Calculated properties

At the revPBE+D3(BJ) level, an atomically thin sheet of GaS (180°-twisted bilayer, S-on-S stacking) shows an electron affinity (EA) of 3.55 eV.